{"compound": "amorphous In-Zn mixed oxide with a molar In-to-Zn ratio of 2:1", "system": "In atom (bonded to 5 O at 2.09 to 2.18 Å), defect-free, quenched sample 3", "method": "LAK on r²SCAN geometries", "remark": "such values missed their lab check, which had only other elements; a learned potential made the glass", "¹¹⁵In C_Q [MHz]": -143}
{"compound": "amorphous In2O3 (a-In2O3)", "system": "In atom (bonded to 6 O; 3.56 Å from the defect) at an O vacancy (charge +2; the missing O was bonded to 3 In; nearest metals In at 2.0 Å, In at 2.1 Å, In at 2.2 Å, In at 3.4 Å and In at 3.6 Å)", "method": "HSE06 on r²SCAN geometries", "remark": "such values missed their lab check, which had only other elements; a learned potential made the glass", "¹¹⁵In C_Q [MHz]": -163}
{"compound": "amorphous In-Zn mixed oxide with a molar In-to-Zn ratio of 5:1", "system": "In atom (with a share of the trapped electrons; neighbours O at 2.06, 2.08, 2.19 and 2.52 Å; nearest metal In at 2.77 Å; 2.0 Å from the defect) at an O vacancy holding one H (charge -1; as H on metal; the missing O was bonded to 4 In; nearest metals In at 1.9 Å, In at 2.0 Å, In at 2.3 Å, In at 2.9 Å and Zn at 3.7 Å)", "method": "DFT-r2SCAN", "remark": "such values missed their lab check, which had only other elements; a learned potential made the glass; it may ionize in a larger cell; metals trap two of the electrons, and in HSE06 such forms are almost never as stable as charge +1", "¹¹⁵In C_Q [MHz]": -231, "EFG tensor asymmetry": 0.79}
{"compound": "amorphous In-Ga oxide (In:Ga = 2:1)", "system": "In atom (bonded to 6 O; 3.86 Å from the defect) at an O vacancy holding one H (charge -1; as H on metal; the missing O was bonded to 1 In and 2 Ga; nearest metals Ga at 1.8 Å, Ga at 2.0 Å, In at 2.4 Å, Ga at 2.8 Å and In at 3.1 Å)", "method": "HSE06 on r²SCAN geometries", "remark": "such values missed their lab check, which had only other elements; a learned potential made the glass; it may ionize in a larger cell; metals trap two of the electrons, and in HSE06 such forms are almost never as stable as charge +1", "¹¹⁵In C_Q [MHz]": 180}
{"compound": "amorphous In-Ga oxide (In:Ga = 3:1)", "system": "In atom (bonded to 6 O; 3.94 Å from the defect) at an O vacancy (charge 0; the missing O was bonded to 3 In and 1 Ga; nearest metals In at 1.5 Å, In at 2.4 Å, Ga at 2.5 Å, In at 2.6 Å and In at 2.8 Å)", "method": "LAK on r²SCAN geometries", "remark": "such values missed their lab check, which had only other elements; a learned potential made the glass; it may ionize in a larger cell; includes a lasting rearrangement of the glass", "¹¹⁵In C_Q [MHz]": 171}
{"compound": "amorphous In-Zn mixed oxide with a molar In-to-Zn ratio of 1:2", "system": "In atom (bonded to 6 O at 2.11 to 2.63 Å), defect-free, quenched sample 3", "method": "r²SCAN with semicore states", "remark": "such values missed their lab check, which had only other elements; a learned potential made the glass", "¹¹⁵In C_Q [MHz]": 225}
{"compound": "a-InGaZnO (In:Ga:Zn = 2:3:1)", "system": "In atom (bonded to 5 O at 2.07 to 2.23 Å) (the higher in coupling of 2 such), defect-free, quenched sample 4", "method": "r²SCAN with semicore states", "remark": "such values missed their lab check, which had only other elements; a learned potential made the glass", "¹¹⁵In C_Q [MHz]": 364}
{"compound": "amorphous In-Ga-Zn oxide (In:Ga:Zn = 4:2:3)", "system": "In atom (bonded to 5 O; 3.58 Å from the defect) at an O vacancy (charge 0; the missing O was bonded to 2 In and 2 Zn; nearest metals Zn at 1.8 Å, In at 1.9 Å, Zn at 2.1 Å, In at 2.4 Å and Ga at 3.4 Å)", "method": "HSE06 on r²SCAN geometries", "remark": "such values missed their lab check, which had only other elements; a learned potential made the glass", "¹¹⁵In C_Q [MHz]": 171}
{"compound": "amorphous In-Ga mixed oxide with a molar In-to-Ga ratio of 1:1", "system": "In atom (bonded to 5 O; 3.53 Å from the defect) at two interstitial H from a split H2 (charge 0; as one H on metal and a hydroxyl; the metals nearest to either H are In at 1.8 Å, Ga at 2.3 Å, In at 2.7 Å, In at 2.7 Å and In at 2.8 Å)", "method": "DFT-r2SCAN", "remark": "such values missed their lab check, which had only other elements; a learned potential made the glass", "¹¹⁵In C_Q [MHz]": -179, "EFG tensor asymmetry": 0.79}
{"compound": "a-InGaZnO (In:Ga:Zn = 10:1:1)", "system": "In atom (bonded to 6 O at 2.09 to 2.35 Å), defect-free, quenched sample 7", "method": "LAK on r²SCAN geometries", "remark": "such values missed their lab check, which had only other elements; a learned potential made the glass", "¹¹⁵In C_Q [MHz]": 232}
{"compound": "amorphous In-Ga mixed oxide with a molar In-to-Ga ratio of 1:2", "system": "In atom (bonded to 5 O; to 6 O without the defect; 2.54 Å from the defect) at interstitial H (charge -1; as a hydroxyl; nearest metals Ga at 2.3 Å, In at 2.5 Å, In at 2.5 Å, In at 2.8 Å and Ga at 3.1 Å)", "method": "DFT-r2SCAN", "remark": "such values missed their lab check, which had only other elements; a learned potential made the glass; metals trap two of the electrons, and in HSE06 such forms are almost never as stable as charge +1; includes a lasting rearrangement of the glass", "¹¹⁵In C_Q [MHz]": 220, "EFG tensor asymmetry": 0.24}
{"compound": "amorphous In-Ga-Zn oxide (In:Ga:Zn = 2:1:3)", "system": "In atom (bonded to 5 O; 3.85 Å from the defect) at an O vacancy holding one H (charge -1; as H on metal; the missing O was bonded to 1 In and 3 Zn; nearest metals In at 1.6 Å, Zn at 2.0 Å, Zn at 2.0 Å, Zn at 2.2 Å and Zn at 3.1 Å)", "method": "HSE06 on r²SCAN geometries", "remark": "such values missed their lab check, which had only other elements; a learned potential made the glass; it may ionize in a larger cell; metals trap two of the electrons, and in HSE06 such forms are almost never as stable as charge +1", "¹¹⁵In C_Q [MHz]": 136}